First-principles data

MnOsAl [P4/nmm] was studied in PBEsol, where its ΔE_f equals -0.21 eV atom⁻¹.

Within optB88-vdW, hR24-tungsten triboride is found to have a ΔE_f of -0.28 eV atom⁻¹.

Within PBEsol, 15R-silicon carbide (at 15 GPa) (remark: without LO-TO splitting) is found to have a highest phonon wavenumber at q = 0 (without LO–TO splitting) of 985 cm^-1. As measured, SiC (15R, R3m) at ambient pressure has a highest zone-centre phonon of 965 cm⁻¹ (Raman).

Ti3Pt3Sn2Si [P3m1] was studied in LDA (remark: doubtful: it includes the strain energy of another functional's geometry), where its ΔE_f equals -0.86 eV atom⁻¹.

Within PET-OMAD-S (machine-learned potential), In4Sn4Bi3Sb [P-43m] is found to have a volume per atom of 32.0 Å^3/atom.

Cu3Sn2Pb [R32] (on the lattice of Ir3Sn2Pb) was studied in PBEsol (remark: without LO-TO splitting), where its highest phonon wavenumber at q = 0 (without LO–TO splitting) equals 174 cm^-1.

lanthanum dibromide [R3m] (+2.4% biaxial strain in the (0001) plane, other dimensions held) was studied in HSE06+D3(BJ), where its lowest zone-center optical phonon frequency (negative if imaginary) equals -100.5 cm^-1.

Hf2NiAg [Fm-3m] was studied in PET-OMat-S (machine-learned potential), where its Hill-averaged shear modulus G_H equals 21.93 GPa, its E_Hill equals 62.28 GPa, its c11 equals 148.1 GPa, its c12 equals 120.9 GPa, its c44 equals 30.25 GPa and its VRH Poisson's ratio equals 0.420.

MgRh3B [Amm2] was studied in rev-vdW-DF2, where its density of electronic states g(E) within roughly 0.2 eV on either side of the Fermi level equals 0.720 states/eV per atom.

Within r2SCAN, CoNiZn2 [P4/mmm] is found to have a volume per atom of 11.4 Å^3/atom.

CsLiTeCl6 [P312] was studied in PBEsol, where its static relative permittivity equals 8.6.

Mg2AgGaTe4 [I-42m] was studied in LDA, where its effective mass of electrons equals 0.12 m_e.